formula, symmetry, functional, absorption of a small sphere in water (400 to 700 nm) [μm²/μm³], absorption of a small sphere in water (700 to 1350 nm) [μm²/μm³]
Co₂TiGa, P4/mmm, DFT-r2SCAN, 7.3, 3.1
HfPt9In2, P4/mmm, DFT-r2SCAN, 10, 3.5
AgZn₈, I4/mmm, DFT-r2SCAN, 8.7, 0.77
La₆Mg₂₃Sb, Fm3̄m, DFT-r2SCAN, 20, 4.2
SrAu4As2, P42/mnm, DFT-r2SCAN, 15, 5.5
LaCuGe3, P2/m, DFT-r2SCAN, 13, 4.0
ZrWMo14, Cmmm, DFT-r2SCAN, 9.4, 4.0
MgHf₂Ti₃N₆, C2/m, DFT-r2SCAN, 33, 6.4
TaMo₅, P4/mmm, DFT-r2SCAN, 9.7, 4.0
Cu₄GaGe, Cmcm, DFT-r2SCAN, 19, 2.5
YGa₄, Imma, DFT-r2SCAN, 8.5, 2.5
Mg₂AgAu₄Zn, P4/mmm, DFT-r2SCAN, 13, 1.9
Ir₃Te₂Se₆, R3̄, DFT-r2SCAN, 7.4, 2.6
B19 ZrPd, -, DFT-r2SCAN, 21, 5.0
V₄W₅Cr, P4/mmm, DFT-r2SCAN, 11, 4.4
LaMg₂In₃, P6₃/mmc, DFT-r2SCAN, 14, 3.7
Ta4C3, C2/m, DFT-r2SCAN, 14, 5.4
MgPd₂CuGa₂, P3̄m1, DFT-r2SCAN, 27, 2.6
Hf₃Zr₃ZnSb₂, P6̄2m, DFT-r2SCAN, 15, 4.4
Sr2Ga3Si, Fmmm, DFT-r2SCAN, 12, 4.8
V5Mo4, I4/mmm, DFT-r2SCAN, 10, 3.9
MgPd₂Au, P4/mmm, DFT-r2SCAN, 18, 7.0
Mg₈NiIn₅, I4̄, DFT-r2SCAN, 7.7, 1.9
CaY₂Si₆, P6/mmm, DFT-r2SCAN, 17, 3.5
Y₃Sc₂S₇, Cm, DFT-r2SCAN, 1.8, 9.3
ordered Hf₀.₅Zr₀.₅AsTe, Imm2, DFT-r2SCAN, 10, 5.2
MoOs₃, P6₃/mmc, DFT-r2SCAN, 6.9, 4.4
LaCoRhAs₂, P4/nmm, DFT-r2SCAN, 15, 5.3
Sc2NiOs3, R-3m, DFT-r2SCAN, 10, 2.9
ZrMnNi₄, F4̄3m, DFT-r2SCAN, 16, 2.9
Zr2WRu5B2, P4/mbm, DFT-r2SCAN, 6.9, 1.6
Sc₂PtCu, Fm3̄m, DFT-r2SCAN, 28, 7.1